## p(2×2) asymmetric-dimer phase of clean Si0.5Ge0.5(100), surface Si atom (bonded to Si and 2 Ge, and to N of the adsorbate; 0.4 Å below the adsorbate-free surface's top heavy atom) beside intact adsorbed SiMe2(NMe2)2, 0.82 nm⁻² coverage
r2SCAN+rVV10 results
remark: one random arrangement of the alloy; at best metastable, as a reacted form is lower
length of the Si–Si bond: 2.40 Å
distance from Si to its nearest bonded Ge neighbour: 2.44 Å
longest Si–Ge bond length: 2.54 Å
bond length between surface Si and adsorbate N: 1.97 Å